Simulation summary

Compound & Theory & Initial-state As-I bond length for the ligand that is lost [Å] & Total Mayer-Wiberg bond order to the leaving ligand & Relaxed force constant of the dissociating bond [N/m] & q$_{Bader}$(leaving ligand) in the reactant [e] & D$_{e}$ to unrelaxed fragments [kJ/mol] \\
\hline
gas-phase reaction AsI3 → AsI2 + I & PBE0-D3(BJ) & 2.553 & 0.99 & 147 & -0.20 & 216 \\
gas-phase reaction AsI → As + I & PBE0-D3(BJ) & 2.486 & 1.29 & 189 & -0.21 & 241 \\